First-principles data

PBEsol (partly with r2SCAN force constants) + T-matrix and Boltzmann transport run on ZnInGaO₄ (space group No. 160), Ce-for-Zn substitution, modeled as ordered, 1 x 10^20 defects per cm^3 of charge +2, ignoring phonon scattering by free carriers, mean over all directions (remark: the same calculation in r2SCAN missed its lab check on dopants that give free carriers; the real, disordered material conducts heat much less well) finished: lattice thermal conductivity at 300 K (with only the defect's mass change) = 19.5 W/(m K)
HSE06 (partly with r2SCAN force constants) + T-matrix and Boltzmann transport run on wurtzite AlN, Ni-for-Al substitution, defect charge -2, spin moment 1 μB, n_def = 1×10²⁰ cm⁻³, scattering by free carriers excluded, direction-averaged (remark: the same calculation in r2SCAN missed its lab check on dopants that give free carriers; the defect's scattering is probably a little low; leaves out scattering by the defect's spin or reorientation; rough, as an atom is too loosely held to be harmonic) finished: lattice thermal conductivity at 300 K (with only the defect's force-constant change) = 139 W/(m K)